Within AM05, fcc Fe (-1.5% axial strain along [110] at fixed cross-section) is found to have a D(E) averaged from about 0.2 eV below to about 0.2 eV above EF of 1.846 states/eV per atom, a mean Fermi speed of 3.204 10⁵ m/s, a spin polarization P close to the Fermi level of 26.42 % and a largest single-site spin moment (m_max) of 1.207 μ_B. Experimentally, unstrained Fe (fcc, Fm-3m) has an ordered moment of 0.7 μB (for Fe, metastable fcc phase).